compound; space group; theory; result; lab value
rhombohedral RbGdSeS; R3m; r2SCAN+rVV10; mean electron effective mass 0.64 m_e; -
Ni2IrZn8; Cmmm; r2SCAN meta-GGA; "nearest neighbours (Ni–Zn) 2.35 Å; nearest neighbours (Zn–Zn) 2.49 Å; nearest neighbours (Ir–Zn) 2.50 Å"; -
orthorhombic YCr2Mn10; Cmcm; r2SCAN meta-GGA; states at the Fermi level 0.66 per eV per atom; -
MgAu6Ge2; C2/m; r2SCAN meta-GGA; "mean Bader charge (Mg) 1.64 e; mean Bader charge (Au) -0.43 e; mean Bader charge (Ge) 0.49 e"; -
tetragonal NaInSnS4; I-4; HSE06 hybrid DFT; calculated band gap 3.18 eV; NaInSnS4 (hexagonal): band gap = 2.4 eV
orthorhombic Ca3Zn; Pnma; r2SCAN meta-GGA; "daylight through a 10 nm film 57 %; width of hyperbolic range 0.00 eV; mean interband ε2 from 800 to 2500 nm 32"; -
monoclinic CeH2CP2O6; C2/m; r2SCAN+U; "field gradient Vzz (Ce) 8.06 ×10²¹ V/m²; field gradient's asymmetry (Ce) 0.06; field gradient Vzz (C) 0.47 ×10²¹ V/m²; field gradient's asymmetry (C) 0.63; field gradient Vzz (P) 2.34 ×10²¹ V/m²; field gradient's asymmetry (P) 0.49"; -
orthorhombic YIn4; Imma; r2SCAN meta-GGA; volume 25.0 Å³/atom; -
tetragonal Sc2VRu5B2; P4/mbm; r2SCAN meta-GGA; "electrons per atom (filled shells, B 2p) 2.4; band centre from the Fermi level (filled shells, B 2p) -3.95 eV"; -
monoclinic UOIBr; Pc; r2SCAN+rVV10; volume 25.8 Å³/atom; -
Cu5Au6Ga; Immm; r2SCAN meta-GGA; "interband ε2 (3 eV) 7.6; interband ε2 (5 eV) 5.1"; -
orthorhombic AgCoPdO4; Imma; r2SCAN+U; mean electron effective mass 0.81 m_e; -